Q: What does r²SCAN+U give for Cr2 Cu1 O4 (I4_1/amd)?
A: The D_calc is 5.39 g/cc and the energy relative to competing phases is 5 meV atom⁻¹.
As measured, it has a density of 5.4 g/cm³ (tetragonal, 298 K).